{"compound": "bare W(110)", "system": "ordered monolayer of the sulfonic acid C6H6O3S (R-SO3H → RSO3* + ½ H2, R = phenyl), 4.04 molecules per nm², 2 per cell", "method": "BEEF-vdW on rev-vdW-DF2 geometries", "remark": "this kind of calculation missed its lab check; such changes were mostly too negative", "ΔΦ [eV]": -3.03}
{"compound": "(2×2)-O/Ru(0001) (0.25 ML, hcp hollow)", "system": "C atom (in C10H9Ru; bonded to 2 C and Ru, and to 3 Ru of the surface) of the adsorbed product of the step RuCp2 → C10H9Ru* + H* (RuCp2 dissociates at a C-H bond of a ring), adsorption density 0.99 nm⁻²", "method": "PBEsol ΔSCF on r2SCAN+rVV10 geometries", "remark": "its lab check passed, but had no case like this; the product may have lower forms", "C 1s BE (vs. E_F, one-point calibration to experiment) [eV]": 284.57}
{"compound": "bare amorphous InGaZnO4", "system": "N atom (bonded to H and 2 Si, and to Ga of the surface; donating an H bond to O) of intact adsorbed SiMe3(NHSiMe3), coverage 0.86 per nm²", "method": "r2SCAN on r2SCAN+rVV10 geometries", "remark": "one small patch, and a learned potential made the glass; a bond of the surface opens", "Bader effective charge of nitrogen in the ground state [e]": -1.93, "atoms-in-molecules (AIM) charge on N with the core vacancy present and its charge counted [e]": -1.58, "change in adsorbate Bader electron population from the ground state to the core-hole state (overestimates electron transfer)": 0.26}
{"compound": "gas-phase dissociation GeH3(OSiMe3)⁺ → GeH2(OSiMe3) + H⁺", "method": "ωB97M-V//ωB97X-D3(BJ)", "remark": "not checked against measurements", "dissociation energy at 0 K [eV]": 7.89}
{"compound": "gas-phase reaction MoO2Br2 + Si(OH)(OSiH3)3 → MoO2(OSi(OSiH3)3)Br + HBr", "system": "second reactant: a molecular model of a lone silanol; surface modeled: silica", "method": "ωB97X-D3(BJ)", "entropy of the singlet transition state relative to the separated reactants at 298 K and 1 bar [J/(mol K)]": -223.2, "zero-point energy correction to the activation enthalpy from separated reactants (singlet pathway) [kJ/mol]": -7.6}
{"compound": "α-silicon nitride", "space_group": "P31c", "system": "point defect Sb_Si, Wyckoff position 6c, coordinated by 4 N at an average distance of 1.74 Å", "method": "G0W0 from r2SCAN + r2SCAN relaxation energies", "remark": "a charge may not be stable; the host's gap may be too narrow; not converged with the cell's size; not checked against measurements", "E(-/2-) - E_VBM [eV]": 5.88}
{"compound": "Ti2AlC", "space_group": "P6_3/mmc", "system": "point defect B_i, ground-state site, B–Al coordination number 3, boron uptake from B2H6 with H2 evolution", "method": "DFT (r2SCAN)", "remark": "not checked against measurements", "solution energy without ZPE correction [eV]": 0.37, "solution energy E_sol including zero-point energy [eV]": 0.00}
{"compound": "nickel monosilicide", "space_group": "Pnma", "system": "suspended (001)-oriented film, 0.84 nm in thickness,, 12 atomic planes, both surfaces ending in Si 0.59 Å above the adjacent Ni plane as cut", "method": "DFT (r2SCAN)", "remark": "a slightly lower magnetic state may exist", "Fermi-level DOS per atom [states/(eV atom)]": 0.503}
{"compound": "fcc Ir Σ5 (001) twist grain boundary containing C", "system": "one segregated atom for every 0.74 nm² of boundary", "method": "RPBE", "remark": "only its sign in r2SCAN was checked against measurements", "ΔW_sep per solute atom (Rice-Wang), solute at the most stable site of either fracture surface, negative for embrittlement [eV]": -1.72}
{"compound": "Ge", "space_group": "Fd-3m", "system": "S on Ge's site at the intrinsic stacking fault on (111), charge 0, relative to its site in the bulk", "method": "HSE06 on r2SCAN geometries (VASP)", "remark": "not checked against measurements; the reference site may not be converged; a lower structure may be missing", "site energy at 0.4 Å from the fault center (hexagonal stacking) [eV]": -0.280, "site energy at 2.9 Å from the fault center (hexagonal stacking) [eV]": -0.338}
{"compound": "Ar + Sc system (two neutral atoms in free space)", "system": "spin treatment: unrestricted, state: lowest found", "method": "scalar-relativistic MP2", "remark": "unlike r2SCAN's", "excess of α over β electrons at an interatomic distance of 0.7 Å": 1, "excess of α over β electrons at an interatomic distance of 1 Å": 3}
{"compound": "Al(CH3)Cp adsorbed on Al-terminated Al3Ti(110)", "method": "rev-vdW-DF2", "Bader charge on the adsorbate (net) [e]": -0.44, "work function shift on adsorption at 1 adsorbate per 1.4 nm² [eV]": -0.29, "highest harmonic vibrational frequency of the adsorbate [cm^-1]": 3135}